Within HSE06 hybrid DFT, ordered Ga₀.₇₅Al₀.₂₅N (space group R3m) (+1.6% uniaxial strain along [11-20], other dimensions held) (remark: without LO-TO splitting) is found to have a highest zone-center phonon frequency of 785 cm-1.

Within r2SCAN meta-GGA, ordered Ge₀.₁₂₅Si₀.₈₇₅ (space group Amm2) (remark: without LO-TO splitting) is found to have a highest zone-center phonon frequency of 509 cm-1.

Within GGA-PBEsol, Ag₂CdSeSiTe₃ (space group Cm) (remark: without LO-TO splitting) is found to have a highest zone-center phonon frequency of 367 cm-1.

Ga₃LaZn (space group I4mm) was studied in HSE06 hybrid DFT (remark: without LO-TO splitting), where its highest zone-center phonon frequency equals 233 cm-1.

HgSe₂TeZn₂ (space group Cm) (+1.5% shear strain between [100] and [010]) was studied in GGA-PBEsol (remark: without LO-TO splitting), where its highest zone-center phonon frequency equals 209 cm-1.

GaAl5Sb3As3 (space group P3m1) was studied in r2SCAN meta-GGA (remark: without LO-TO splitting), where its highest zone-center phonon frequency equals 371 cm-1.

AlPt₂Ta (space group P4/mmm) was studied in GGA-PBEsol (remark: without LO-TO splitting), where its highest zone-center phonon frequency equals 313 cm-1.

HfS₈Sn₃ (space group R3̄m) was studied in r2SCAN meta-GGA (remark: without LO-TO splitting), where its highest zone-center phonon frequency equals 337 cm-1.

ordered PbSe₁.₅S₀.₅ (space group Fmm2) was studied in GGA-PBEsol (remark: without LO-TO splitting), where its highest zone-center phonon frequency equals 355 cm-1.

InPd (space group Pm3̄m) (-1% biaxial strain in the (111) plane) was studied in PET-MAD-S 1.6 (machine-learned potential) (remark: without LO-TO splitting), where its highest zone-center phonon frequency equals 143 cm-1.

NZr₂ (space group I4₁/amd) (+3% biaxial strain in the (001) plane) was studied in PET-OMat-S (machine-learned potential) (remark: without LO-TO splitting), where its highest zone-center phonon frequency equals 531 cm-1.

Within PET-OMat-S (machine-learned potential), Al₃Ru₄Ti (space group P4/mmm) (remark: without LO-TO splitting) is found to have a highest zone-center phonon frequency of 336 cm-1.